DFT results

Compound  Case  Method  Remark  Result
a shorted capacitor of wurtzite AlN (0001) between TaC(110) electrodes  8 cation planes thick, rock-salt TaC strained to fit the film, abrupt single-domain model, at the interface that the polarization points toward  r2SCAN+rVV10  not checked against measurements; an electrode reconstructed  surface density of contacts between the film's N and the electrode's Ta 1.2 per nm²; d_min(N_film–Ta_electrode) 2.84 angstrom; average N–Ta contact length (N in the film, Ta in the electrode) 2.84 angstrom
short-circuited TaN(111)/Al₀.₈₆Sc₀.₁₄N(0001)/TaN(111) capacitor with a wurtzite film and N-terminated electrodes  interface with P oriented away from the electrode, 8 cation planes in the film, ordered zigzag chains of minority cations, film's in-plane lattice imposed on NaCl-type TaN, abrupt monodomain model  r2SCAN+rVV10  not checked against measurements; an electrode reconstructed  surface density of contacts between the film's N and the electrode's Ta 8.2 per nm²; d_min(N_film–Ta_electrode) 2.00 angstrom; average N–Ta contact length (N in the film, Ta in the electrode) 2.15 angstrom; surface density of contacts between the film's Al and the electrode's Ta 11.5 per nm²; d_min(Al_film–Ta_electrode) 2.65 angstrom; average Al–Ta contact length (Al in the film, Ta in the electrode) 3.06 angstrom